Q: What does DFT (PBEsol) give for the band of the Si-O stretch of OH bonded to In and Si (one mode per cell) at the reacting site after the step O-SiMe3* + InMe3 → O-InMe2* + SiMe4 (earlier: SiMe3(NMe2) binds at O-H and loses NMe2 as HNMe2) on α-cristobalite SiO2(101) slab bearing 4.9 single silanols (≡Si-OH) per square nanometer of surface (1.6 nm² cell) (remark: another conformer than in r2SCAN+rVV10; the product may have lower forms)?
A: The mean length of the stretching bonds is 1.667 Å.